Calculated properties

Au1 Pt1 Ti1 Zn1 (I-4m2, No. 119) by DFT (PBEsol) → N(E) within ~0.2 eV of E_F 0.712 states/eV per atom, mean Fermi velocity ⟨v_F⟩ 4.108 10⁵ m/s, isotropic shear modulus μ (Hill approximation) 23.76 GPa, Hill-averaged Young's modulus 68.29 GPa, unscreened plasma energy averaged over polarisation directions 4.746 eV, orientation-averaged ρλ product 9.814 10⁻¹⁶ Ω m²
ZrCr2Mn (F-43m), on the lattice of TiCr2Mn by AM05 → N(E) within ~0.2 eV of E_F 0.617 states/eV per atom, mean Fermi velocity ⟨v_F⟩ 4.289 10⁵ m/s, maximum local spin moment 0.000 μ_B
Hf2TaVC4 (I4/mmm), on the lattice of Hf2TaNbC4 by rMS-RPBEl → N(E) within ~0.2 eV of E_F 0.414 states/eV per atom
C1 In1 Sc1 (R-3m, No. 166), with the lattice vectors of ScInO by HISS → N(E) within ~0.2 eV of E_F 0.386 states/eV per atom
Hf2TiSe6 (R-3), -1.5% biaxial strain in the (0001) plane by DFT-LDA → N(E) within ~0.2 eV of E_F 0.168 states/eV per atom
Ga2 P1 Sb1 (R3m, No. 160), -1.2% [0001] uniaxial strain by BEEF-vdW → N(E) within ~0.2 eV of E_F 0.051 states/eV per atom, E_strained − E_unstrained 1.350 meV per atom, tension-positive uniaxial stress -1.324 GPa
Ag1 Al3 Co2 (P4/mmm, No. 123) by DFT-LDA → N(E) within ~0.2 eV of E_F 0.497 states/eV per atom
Y2Ni2Si (Immm) by r2SCAN+rVV10 → N(E) within ~0.2 eV of E_F 0.662 states/eV per atom
eta-AuSn4 (Ccce, No. 68), +3% [100] uniaxial strain by r2SCAN meta-GGA → N(E) within ~0.2 eV of E_F 0.428 states/eV per atom, tension-positive uniaxial stress 1.532 GPa
Cd1 Hf5 (P4/mmm, No. 123), +2% [100] uniaxial strain by r2SCAN+SOC → N(E) within ~0.2 eV of E_F 1.124 states/eV per atom, E_strained − E_unstrained 2.902 meV per atom, tension-positive uniaxial stress 2.096 GPa
HfZrCoNi (Amm2), -1% biaxial strain in the (001) plane by SCAN+rVV10 → N(E) within ~0.2 eV of E_F 0.767 states/eV per atom, mean Fermi velocity ⟨v_F⟩ 2.989 10⁵ m/s
TiTaNb2 (Pmmm), on the lattice of TiTaW2 by DFT (PBEsol) → N(E) within ~0.2 eV of E_F 1.464 states/eV per atom, mean Fermi velocity ⟨v_F⟩ 4.416 10⁵ m/s, unscreened plasma energy averaged over polarisation directions 7.973 eV, orientation-averaged ρλ product 4.299 10⁻¹⁶ Ω m²
Hf1 Mn1 Rh1 Ru1 (F-43m, No. 216) by HSE06 hybrid DFT → N(E) within ~0.2 eV of E_F 0.474 states/eV per atom, spin polarisation near the Fermi level 39.84 %, isotropic shear modulus μ (Hill approximation) 94.28 GPa, Hill-averaged Young's modulus 242.3 GPa, elastic stiffness coefficient c11 300.8 GPa, elastic stiffness coefficient c12 131.8 GPa
Co1 Pt4 (I4/m, No. 87) by r2SCAN meta-GGA → N(E) within ~0.2 eV of E_F 0.963 states/eV per atom, spin polarisation near the Fermi level -38.66 %, maximum local spin moment 2.248 μ_B
Nb3 Ta1 (P4/nmm, No. 129) by r2SCAN meta-GGA → N(E) within ~0.2 eV of E_F 1.390 states/eV per atom
purple plague (AuAl2) (Fm-3m), +2.4% biaxial strain in the (001) plane by MN12-SX → N(E) within ~0.2 eV of E_F 0.275 states/eV per atom, mean Fermi velocity ⟨v_F⟩ 11.71 10⁵ m/s
Ba1 Ru1 Sb1 (P4/nmm, No. 129) by DFT (PBEsol) → N(E) within ~0.2 eV of E_F 0.787 states/eV per atom, isotropic shear modulus μ (Hill approximation) 24.97 GPa, Hill-averaged Young's modulus 61.63 GPa, elastic stiffness coefficient c11 118.3 GPa, elastic stiffness coefficient c12 43.20 GPa, elastic stiffness coefficient c13 19.41 GPa
Au1 Cu1 Mg1 Y1 (F-43m, No. 216) by DFT (PBEsol) → N(E) within ~0.2 eV of E_F 0.654 states/eV per atom, mean Fermi velocity ⟨v_F⟩ 5.606 10⁵ m/s, isotropic shear modulus μ (Hill approximation) 20.87 GPa, Hill-averaged Young's modulus 57.96 GPa, elastic stiffness coefficient c11 113.8 GPa, elastic stiffness coefficient c12 72.90 GPa
Ga3 Ge2 Ni1 Sc3 (P-62m, No. 189) by HSE12s+SOC → N(E) within ~0.2 eV of E_F 0.384 states/eV per atom
P2 Rh1 Sc6 (P-62m, No. 189) by LDA (VWN) → N(E) within ~0.2 eV of E_F 1.384 states/eV per atom
C1 N1 V1 W1 (Pm, No. 6) by DFT-LDA → N(E) within ~0.2 eV of E_F 0.143 states/eV per atom
Hg1 Se1 Sn1 Te1 (P-6m2, No. 187) by optB88-vdW → N(E) within ~0.2 eV of E_F 0.153 states/eV per atom
Ba2IrZnO6 (Fm-3m) by DFT (PBEsol) (remark: not the ground state; doubtful: two programs disagree under PBEsol) → N(E) within ~0.2 eV of E_F 0.382 states/eV per atom, spin polarisation near the Fermi level 36.09 %
B6 Ta1 W2 (R-3m, No. 166), -1.5% [11-20] uniaxial strain by DFT-LDA → N(E) within ~0.2 eV of E_F 0.307 states/eV per atom